## Y$_2$Ni$_2$Ga (space group Immm, orthorhombic), biaxial ε$_∥$ = -0.75%, (001) plane
r2SCAN+rVV10 results
electronic density of states near the Fermi level (within about 0.2 eV): 0.632 states/eV per atom
ΔE vs. the undeformed cell: 0.980 meV/atom
average in-plane stress (σ$_{xx}$ + σ$_{yy}$)/2 (tensile > 0): -1.162 GPa

## Au$_3$Ag$_2$In (space group P$\bar{6}$m2, hexagonal)
optB88-vdW results
electronic density of states near the Fermi level (within about 0.2 eV): 0.282 states/eV per atom

## KNa$_2$MgH$_5$ (space group Immm, orthorhombic)
r²SCAN results
cell volume per atom: 13.9 Å³/atom

## Sr$_4$Sc$_4$In$_3$Ga (space group I4mm, tetragonal), uniaxial strain ∥ [110]: -2%
PET-OMat-S (machine-learned potential) results
cell volume per atom: 31.3 Å³/atom